formula & system & theory & remark & result \\
\hline
Pt substituting for Ta in amorphous TaB$_2$ & averaged over sites & PBEsol on r2SCAN geometries & not checked against measurements; a learned potential made the glass; some hops differ from the host atom's; only 2 sites gave a value; sites were chosen for an easy hop of the host's atom & dopant–vacancy pair binding energy, adjacent Ta vacancy, positive if attractive 0.19 eV; E$_a$(vacancy hop) − E$_a$(Ta self-hop), from barrier difference minus vacancy binding -1.81 eV \\
interstitial H near the interface of SiO2 on relaxed Si0.25Ge0.75(001) & 1.0 Å into the amorphous SiO2 from interface 2, bonded to 1 Ge + 1 Si at charge +1, bonded to 1 Si at charge -1 & r2SCAN & one site in one model; a metastable level in HSE06; its depth differs with its charge; the same calculation in HSE06 missed its lab check & (0/-1) charge transition level above the VBM of Si$_{0.25}$Ge$_{0.75}$ 0.17 eV \\
La$_2$Hf$_2$O$_7$ (amorphous) & reaction La-O + NH3 → La-NH2 + H-O of one molecule with one La-O bond, at a representative 2.55 Å La–O bond, with the attacked La coordinated by 8 O, and the leaving O by 1 Hf and 3 La at 101°, 111° and 115° to that bond & r2SCAN+rVV10 & not checked against measurements; a learned potential made the glass; other bonds change too; the search is unsure in glasses with a metal; includes a lasting rearrangement of the glass & energy of the molecular precursor state relative to the gas-phase molecule plus the empty glass 1.52 eV \\
SiO$_2$(101) (α-cristobalite, 4.9 single silanols/nm²) & reaction O-H* + SiH3Cl → O-SiH3* + HCl (first ligand exchange), lateral cell size 1.63 nm² & transition-state theory on rev-vdW-DF2//r2SCAN+rVV10 & r2SCAN+rVV10 missed its lab check on barriers & log10 k for the surface reaction of the adsorbed reactant (k in s⁻¹, 300 °C) 4.6; log10 k for the surface reaction of the adsorbed reactant (k in s⁻¹, 400 °C) 5.6 \\
near-interface O vacancy in HfSiO$_4$/Si(001) & interface 2: lower (001) Si face in contact with HfSiO$_4$, site 7.4 Å inside a-HfSiO$_4$, coordinated by 1 Hf + 1 Si & HISS & one site in one model; a metastable level in HSE06; the same calculation in HSE06 missed its lab check & E(+1/0) − E$_V$, with E$_V$ of Si 0.25 eV \\
the gas-phase dissociation Ni(MeCp)(OH) → Ni(MeCp) + OH & - & CCSD(T)//ωB97X-D3(BJ) & not checked against measurements & bond cleavage energy at 0 K 4.17 eV \\
reaction HfH(cyclo[CCHCHCHCH])Cp(NH)* → HfH(cyclo[CCHCHCHCH])(NH)* + (Cp)* on Hf/N-terminated HfN(100) & - & harmonic transition-state theory on r2SCAN+rVV10//rev-vdW-DF2 & the same calculation in rev-vdW-DF2 missed its lab check on barriers; the saddle has no imaginary mode on a rigid slab; the barrier may be too low, as DFT didn't follow the whole path & 200 °C forward rate constant, log10(k/s⁻¹) 2.8; 300 °C forward rate constant, log10(k/s⁻¹) 4.4; 400 °C forward rate constant, log10(k/s⁻¹) 5.6; lg(k$_{rev}$/s⁻¹) at 300 °C, site-normalised, unit coverages 4.1 \\
TiN(111), with a full layer of O in the places of the next N, and H on one O in three & N atom (in C11H24HfN3, which has no bond to the surface; bonded to 2 C and Hf; one of 2 alike) of reacted HfCp(NMe2)3 (turned into C11H24HfN3 (with H from the slab, with no bond to the surface)), coverage 0.62 per nm² & PBEsol ΔSCF on r2SCAN+rVV10 geometries & not checked against measurements; an idealized termination; other products may be lower; the hole is probably overscreened in this small cell; a charge-transfer final state, so the main line may lie higher & core-level N 1s binding-energy shift (relative to N bonded to 2 C and Hf in gaseous HfCp(NMe2)3, a mean over 3 such atoms, after adding the adsorbate-free surface's work function) 0.26 eV \\